First-principles data

## MnB₂O₄ in Pbcn
r²SCAN+U+rVV10 results
density: 3.33 g/cm³
energy above competing phases: 50 meV/atom

## Fe₂O(PO₄) in C2/c
r²SCAN+U results
bulk modulus: 166 GPa

## Mo₂SiO₇ in P1̄
r²SCAN+rVV10 results
largest atomic moment: 0.41 μB
magnetisation: 0.00 T
lead of parallel spins over the best other order: -2 meV per magnetic atom

## Fe₂VO₅ in C2/c
r²SCANh results
theoretical band gap: 0.37 eV